ZnTi2P2Cl2 [Cm]; PBEsol; density: 3.667 g/cc; avg. NN distance rNN: 2.390 Å; unit-cell parameter a: 13.60 Å; b: 3.378 Å; lattice parameter c: 5.862 Å; conventional unit cell angle β: 98.62 degrees